Computed values

Within transition-state theory on rev-vdW-DF2//r2SCAN+rVV10, the reaction O-H* + AlMe2(OiPr) → O-AlMe2* + iPrOH (AlMe2(OiPr) = isopropoxodimethylaluminium) at a full inhibitor layer of bis(dimethylamino)dimethylsilane (bound by SiMe2(NMe2)2 + H* → SiC4H12N* + C2H7N; 2.1 per nm²), less one molecule per cell, on amorphous SiO<sub>2</sub> with 4.1×10¹⁴ OH/cm² (10 Pa gas pressure, 1.45 nm² cell) (remark: not checked against measurements; one patch of a glass that a learned potential made; the reference layer relaxed to a lower form; the slab has a lower form; with estimated vibrations) is found to have a log10 of the net rate per site in s⁻¹, ignoring competing reactions (150 °C) of 2.8, a log10 of the net rate per site in s⁻¹, ignoring competing reactions (250 °C) of 3.4 and a log10 of the net rate per site in s⁻¹, ignoring competing reactions (350 °C) of 2.9.
The reaction N-H* + BCl3 → N-BCl2* + HCl on amorphous Si<sub>3</sub>N<sub>4</sub>, surface groups: 4.3 NH<sub>2</sub>/nm² + 4.3 NH/nm² (10 Pa gas pressure, 1.16 nm² cell) was studied in transition-state theory on HSE06-D3(BJ)//r2SCAN+rVV10 (remark: r2SCAN+rVV10 missed its lab check on sticking probabilities; includes a surface proton's move; its edge-sharing tetrahedra may be unusually reactive; one patch of a glass that a learned potential made; the adsorbed by-product has given its proton to another atom; the slab has a lower form), where its log10 of the net rate per site in s⁻¹, ignoring competing reactions (150 °C) equals 2.4, its log10 of the net rate per site in s⁻¹, ignoring competing reactions (250 °C) equals 4.3, its log10 of the net rate per site in s⁻¹, ignoring competing reactions (350 °C) equals 4.3 and its log10 of the net rate per site in s⁻¹, ignoring competing reactions (450 °C) equals 4.3.
Within transition-state theory on rev-vdW-DF2//r2SCAN+rVV10, the reaction HfCp(NMe2)3 → Hf(C5H5)(NMe2)2* + NMe2* (HfCp(NMe2)3 = (cyclopentadienyl)tris(dimethylamido)hafnium) at a full inhibitor layer of butanal (bound by butanal → C4H7O* + ½ H2; 3.8 per nm²), less one molecule per cell, on clean Ru(0001) (10 Pa gas pressure, 1.57 nm² cell) (remark: not checked against measurements; from a constrained structure, not a true saddle; the inhibitors move aside, over an unknown barrier; the product can fall back, so it assumes a further step that takes 1 s; the top may be a constrained point on the way into the layer; with estimated vibrations) is found to have a log10 of the net rate per site in s⁻¹, ignoring competing reactions (150 °C) of -12.2, a log10 of the net rate per site in s⁻¹, ignoring competing reactions (250 °C) of -12.1 and a log10 of the net rate per site in s⁻¹, ignoring competing reactions (350 °C) of -13.4.
The reaction [C2H3O2]* + MoCp2H2 → H* + [C2H3O2]MoH(C5H5)2* (MoCp2H2 = bis(cyclopentadienyl)dihydridomolybdenum) at a full inhibitor layer of acetic acid (bound by AcOH → C2H3O2* + ½ H2; 7.4 per nm²) on clean W(110) (10 Pa gas pressure, 1.48 nm² cell) was studied in transition-state theory on r2SCAN+rVV10 (remark: not checked against measurements; from a constrained structure, not a true saddle; the final products' energy is unknown; with estimated vibrations), where its log10 of the net rate per site in s⁻¹, ignoring competing reactions (150 °C) equals -104.3, its log10 of the net rate per site in s⁻¹, ignoring competing reactions (250 °C) equals -84.6 and its log10 of the net rate per site in s⁻¹, ignoring competing reactions (350 °C) equals -71.1.